Simulation summary

With rev-vdW-DF2, we obtain for solid Cu3(C9H24N3Si2)2(hmds) (C9H24N3Si2 has SMILES CN(C)C(=N[Si](C)(C)C)[N-][Si](C)(C)C) (molecular crystal, SG C2/c, 2 f.u./primitive cell) a density of 1.311 g/cm3, a unique-axis cell parameter of 18.516 Å and a lowest optical phonon frequency at q = 0 of 9 cm^-1.
With r2SCAN, we obtain for O vacancy close to the Si(001)/HfSiO4 interface (0.8 Å deep in a-HfSiO4 from interface 1 with the top (001) surface of Si, 2-fold Si-coordinated site) (remark: one site in one model; shallow levels aren't counted; a nearby site is lower; a lower state of another sort isn't counted) a stable charge q for E_V ≤ E_F ≤ E_C of Si of 0.00 e.
With HSE06 ΔSCF on r2SCAN+rVV10 geometries, we obtain for an N atom (in a molecule with no bond to the surface; bonded to N and C) of intact adsorbed benzotriazole on hydroxyl-terminated α-Al2O3(0001) at a bridging OH coverage of 15.3 nm⁻² (0.73 nm⁻² coverage) (remark: not checked against measurements) a core-level N 1s binding-energy shift (relative to N bonded to N and C in gaseous benzotriazole) of -1.19 eV.
Calculations on an O atom (bonded to 3 Ga at 1.79 to 2.08 Å) in amorphous oxide of In and Ga in the atomic ratio 1:2 (defect-free, melt-quenched sample 4) with r2SCAN with semicore states (remark: such values missed their lab check; a learned potential made the glass) yield a ¹⁷O NMR quadrupolar coupling parameter C_Q of 4.68 MHz.
Calculations on a Zn atom (bonded to 4 O; 3.17 Å from the defect) at an O vacancy holding one H (charge -1; as H on metal; the missing O was bonded to 2 Ga and 1 Zn; nearest metals Ga at 1.4 Å, Ga at 1.6 Å, Zn at 1.7 Å, Zn at 3.2 Å and Zn at 3.3 Å) in amorphous Ga-Zn oxide (Ga:Zn = 1:5) with r2SCAN (remark: such values missed their lab check; a learned potential made the glass; it may ionize in a larger cell; metals trap two of the electrons, and in HSE06 such forms are almost never as stable as charge +1) yield a ⁶⁷Zn quadrupole coupling constant (C_Q) of 15.9 MHz and an asymmetry parameter of the nuclear quadrupole interaction of 0.61.
Calculations on aqueous scission of the Si-Si bond in SiH(OH)-Si by water, assisted by H3PO4, on the edge of a 10-atom silicon cage terminated with H, a cluster model of Si (100) (explicit solvation by 3 further H2O, 1 mol dm⁻³ etchant, by an associative mechanism) with PBE0-D3(BJ)/SMD//B3LYP-D4 (remark: this method missed its lab check; in ωB97M-V/SMD it lies below a neighboring minimum, so is no barrier from that side) yield a relative Gibbs free energy of TS1 (Si-O bond forming and 2 H transfers, 25 °C, separated reactants set to zero) of 73.7 kJ mol⁻¹.
With rev-vdW-DF2, we obtain for Ti(C6H6)(ads) on the mixed Si–Ti termination of C54-TiSi2(131) (unit cell edges a < b < c) (remark: this method missed its lab check) a formation energy, ΔE_form, using solid Ti, CH4 gas and H2 gas as references of 4.26 eV.
With r2SCAN on HSE06 geometries, we obtain for the complex formed by zirconium at the hafnium position and silicon at the hafnium position in m-HfO2 (charge +1, spin 1/2, about C1 symmetry, nucleus: O with 3 Hf at 2.07 to 2.18 Å and 1 O at 2.18 Å, with the most spin) (remark: in a test radical the isotropic part was over 25% off the all-electron value) a ¹⁷O A_iso of -93.7 MHz and an axial component of the ¹⁷O hyperfine tensor, (A∥ − A_iso)/2 of -78.0 MHz.
With LDA on r2SCAN+rVV10 geometries, we obtain for (001)-oriented polar orthorhombic Hf0.5Zr0.5O2 (space group Pca2_1) between short-circuited (110)-oriented molybdenum electrodes (8 cation planes thick, ordered alloy, bcc Mo strained to fit the film, abrupt single-domain model, polarization counted from cubic fluorite, with W in place of all the outermost cations and 1 O added for each outermost cation at its top interface, at the bottom electrode) (remark: the same calculation in r2SCAN+rVV10 missed its lab check; includes any change in the interface's bonding) a change in the interfacial barrier E_C − E_F on ferroelectric switching (P away from minus toward the electrode) of 0.14 eV.
Calculations on the reaction As-Se + NH3 → As-NH2 + H-Se of one molecule with one As-Se bond in glassy As2Se3 (bond with min. E_TS among those tested) with r2SCAN on r2SCAN+rVV10 geometries (remark: barely checked against measurements; a learned potential made the glass; probably about 0.2 eV too low, to judge by coupled cluster on molecules) yield a transition-state energy above the molecule's lowest state beside the bond of 0.99 eV.
With HSE06 on r2SCAN geometries, we obtain for an O atom (bonded to 2 In and 2 Ga; 3.00 Å from the defect) at an O vacancy (charge +2; the missing O was bonded to 1 In and 2 Ga; nearest metals In at 2.2 Å, Ga at 2.4 Å, Ga at 3.2 Å, In at 3.7 Å and Ga at 3.8 Å) in amorphous In-Ga-Zn-O (In:Ga:Zn = 3:2:1) (remark: such values missed their lab check; a learned potential made the glass) a ¹⁷O NMR quadrupolar coupling parameter C_Q of -3.86 MHz.
Calculations on the reaction BH3* → BH2* + H* on Rh(111) precovered with 1.3 hfac per nm² (1.57 nm² cell, hfac: hexafluoroacetylacetonate) with harmonic transition-state theory on RPBE//rev-vdW-DF2 yield a log10(k_1/s⁻¹), forward step, T = 200 °C of 13.0, a log10(k_1/s⁻¹), forward step, T = 300 °C of 13.1, a log10(k_1/s⁻¹), forward step, T = 400 °C of 13.1 and a log10(k_rev/s⁻¹) at 300 °C, per site at unit coverages of 11.4.
Calculations on ligand loss from adsorbed Ti(N(CH3)2)3 to adsorbed Ti(N(CH3)2)2 plus adsorbed N(CH3)2 on the Si/Ti-terminated (0001) surface of Ti5Si3 with r2SCAN+rVV10//rev-vdW-DF2 (remark: this method puts whole depositions too far uphill; run without spin, with rev-vdW-DF2's change with spin added; the program warned about an electronic state) yield a reaction energy E_rxn, non-interacting separate adsorbates of -0.45 eV.
With r2SCAN with semicore states, we obtain for an In atom (bonded to 5 O at 2.09 to 2.25 Å) in amorphous In-Zn oxide (In:Zn = 2:1) (defect-free, quenched sample 8) (remark: such values missed their lab check, which had only other elements; a learned potential made the glass; the sign means little, as η is near 1) a C_Q(¹¹⁵In) of 237 MHz.
Calculations on Ag on Ge's site in diamond-cubic Ge in Fd-3m (at the measured lattice, charge +1) with r2SCAN (remark: the ground state's spin is unsure) yield a q_Bader(Ge) for one atom 2.4 Å from the defect center of -0.01 e, a mean QTAIM charge q(Ge) of 3 atoms 2.5 Å from the centre of the defect of 0.07 e, a mean QTAIM charge q(Ge) of 9 atoms 4.0 Å from the centre of the defect of 0.01 e, a mean QTAIM charge q(Ge) of 2 atoms 4.1 Å from the centre of the defect of 0.00 e and a q_Bader(Ge) for one atom 4.7 Å from the defect center of 0.00 e.
Calculations on Ca on Al's site next to interstitial H in wurtzite AlN in P63mc (net spin 0 μB at charge 0 and 1 μB at charge -1, in a metastable form at charge -1) with HISS (remark: one charge is never the lowest (negative U); such values missed their lab check) yield a vertical photoionization energy for electron emission from charge state -1 of 4.30 eV and a vertical emission energy for radiative hole capture at charge state -1 of 2.32 eV.
With HSE06 on r2SCAN+rVV10 geometries, we obtain for Sr/W co-substituted Pca2₁ Hf0.5Zr0.5O2 (Sr on 3.12% of cation sites, W on 3.12% of cation sites) (stress-free, one SQS (Hf15Zr15SrWO64), homogeneous switching, polar layers become spacers and spacers become polar) a calculated band gap (at the transition state) of 4.23 eV.
With LDA, we obtain for magnesium and tin co-doped AlN, rocksalt phase, at 16.7% and 16.7% of the cation sites, respectively (σ = 0, single SQS configuration, Al32Mg8Sn8N48) (remark: the same calculation in r2SCAN+rVV10 missed its lab check) a ΔE relative to wurtzite of 204.8 meV per formula unit.
With ωB97M-V/SMD//B3LYP-D4, we obtain for neutral Mo–O bond hydrolysis in MoO2(OH)–OMoO2OH (MoO3 cluster model) in water (hydrolytic cleavage in neat water with 4 additional explicit waters) (remark: this method missed its lab check; the change with temperature is unreliable; the metal has fewer neighbors than in many solids, so may react far more easily than its film; the metal may hold too few waters; ωB97M-V's barriers on metals are below measured ones; forms with a further bridge, which can be much lower, were left out) a Gibbs free energy barrier at 80 °C (largest rise from the reactants or any preceding minimum) of 35.5 kJ mol⁻¹, a log10 of the pseudo-first-order Eyring rate constant per bond in s⁻¹ at 80 °C in pure water of 7.6, a Gibbs free energy barrier at 160 °C (largest rise from the reactants or any preceding minimum) of 54.1 kJ mol⁻¹ and a log10 of the pseudo-first-order Eyring rate constant per bond in s⁻¹ at 160 °C in pure water of 6.4.
With HSE06, we obtain for the complex formed by a silicon vacancy and zirconium at the silicon position in alpha-quartz SiO2 in P3221 (total spin moment of 0 μB in the -2 charge state and 1 μB in the -3 charge state, with a metastable structure in the -2 charge state) (remark: it has rearranged away from the named sites; the same atoms are lower as another defect; one charge is never the lowest (negative U); an unsure charge correction) a (2−/3−) CTL above the VBM of 4.80 eV and a (2−/3−) CTL below the CBM of 3.02 eV.
Calculations on an O atom (bonded to 1 In, 1 Ga and 2 Zn at 1.90 to 2.11 Å) in amorphous In-Ga-Zn-O (In:Ga:Zn = 2:3:1) (defect-free, melt-quenched sample 4) with LAK on r2SCAN geometries (remark: such values missed their lab check; a learned potential made the glass) yield a ¹⁷O NMR quadrupolar coupling parameter C_Q of -1.71 MHz.
With r2SCAN+rVV10, we obtain for Cu on Ge's site in Ge4SeS3 in P-1 (an ordered alloy, on the 2i site with 2 S + 1 Se neighbours at a mean 2.48 Å) an unpaired electron count at charge 0 of 1, an unpaired electron count at charge -1 of 0.0, an unpaired electron count at charge -3 of 0.0 and a Cu site-projected magnetic moment inside the PAW augmentation sphere, defect charge 0 of 0.19 Bohr magnetons.
With r2SCAN, we obtain for interstitial H in amorphous In-Si-Zn oxide (In:Si:Zn = 3:1:2) (145-atom sample no. 2, Fermi level at the conduction band minimum, against ½H2) (remark: a learned potential made the glass; the activation energy is too high, to judge by measurements on In-Ga-Zn oxides) a formation plus migration energy for long-range diffusion, from the lowest-energy site, charge state +1 of 0.15 eV.
Calculations on gold at the indium position in indium aluminum nitride InAl7N8 in Cm (ordered alloy, chemical potentials referenced to the elemental phases) with HSE06 (remark: not checked against measurements) yield a defect formation energy at mid-gap of 4.80 eV, a favoured charge state with the Fermi energy at the middle of the band gap of -1 e, a formation energy at the VBM for charge state +1 of 3.83 eV, a formation energy at the VBM for charge state 0 of 5.07 eV, a formation energy at the VBM for charge state -1 of 7.07 eV and a formation energy at the VBM for charge state -2 of 9.75 eV.
Calculations on the gas-phase dissociative electron attachment e⁻ + GeMe3(NiPr2) → GeMe2(NiPr2)⁻ + CH3 with B2GP-PLYP-D3(BJ)//ωB97X-D3(BJ) (remark: not checked against measurements) yield a thermodynamic energy threshold E_thr at 0 K of 1.90 eV.
With RPBE//r2SCAN+rVV10, we obtain for the reaction O(surface) + 1/2 S2(g) → S(surface) + 1/2 O2(g) on initially bare α-MoO3(010), after replacing 0.8 O per nm² by S (1.29 nm² surface cell) (remark: not checked against measurements; the slab may be too thin) an average reaction energy from zero to this coverage of 1.66 eV.
With rev-vdW-DF2, we obtain for SiH2I2* → SiH2I* + I* over Si-terminated tetragonal MoSi2(112) in the presence of 1.8 C6H6 per nm² (surface cell area 1.65 nm²) (remark: this method missed its lab check on clean surfaces' barriers; the clean surface's cell may differ in width) a ΔE_TS relative to the clean surface (gas-phase reference for both) of 0.09 eV.
Calculations on the reaction NH2* → NH* + H* (decomposition of an adsorbed fragment; the group's H moves to a surface C atom that is bonded to its site) at two bonded surface atoms (C-NH2 and bare C) on otherwise hydrogen-covered diamond (110) surface (1.07 nm² supercell) with transition-state theory on HSE06-D3(BJ)//r2SCAN+rVV10 (remark: r2SCAN+rVV10 missed its lab check on barriers) yield a log₁₀(k/s⁻¹) for barrier crossing at 700 °C of 4.5, a log₁₀(k/s⁻¹) for barrier crossing at 900 °C of 6.0 and a log₁₀(k/s⁻¹) for barrier crossing at 1100 °C of 7.0.
With r2SCAN-D4//ωB97X-D3(BJ), we obtain for the product complex of the gas-phase protolysis Rh(acac)(cod) + (CH3)3CNH2 → Rh((CH3)3CNH)(cod) + Hacac (singlet; Hacac: acetylacetone (enol), acac: acetylacetonate, cod: 1,5-cyclooctadiene) (remark: not checked against measurements) an enthalpy relative to the separated reactants at 298 K of 99.2 kJ mol⁻¹.
With LAK on r2SCAN geometries, we obtain for an O atom (bonded to 1 In and 2 Ga at 1.79 to 2.17 Å) in amorphous In-Ga-Zn-O (In:Ga:Zn = 1:3:2) (defect-free, melt-quenched sample 8) (remark: such values missed their lab check; a learned potential made the glass; the sign means little, as η is near 1) a ¹⁷O NMR quadrupolar coupling parameter C_Q of -5.20 MHz.
With CCSD(T)//ωB97X-D3(BJ), we obtain for gaseous P(NHMe)3 (name: tris(methylamino)phosphine) (remark: not checked against measurements) a vertical ionisation energy (VIE) of 7.99 eV and an adiabatic ionisation energy of 7.15 eV.
Calculations on the reaction Al(CH3)ClI* → Al(CH3)I* + Cl* on Al/Cu-terminated θ-CuAl2(101) with harmonic transition-state theory on optB88-vdW//rev-vdW-DF2 (remark: the same calculation in rev-vdW-DF2 missed its lab check on barriers) yield a log10(k_1/s⁻¹), forward step, T = 200 °C of 12.2, a log10(k_1/s⁻¹), forward step, T = 300 °C of 12.3, a log10(k_1/s⁻¹), forward step, T = 400 °C of 12.4, a log10(k_rev/s⁻¹) at 300 °C, per site at unit coverages of 12.5 and a log10 of the reactive sticking coefficient at 300 °C of 0.0.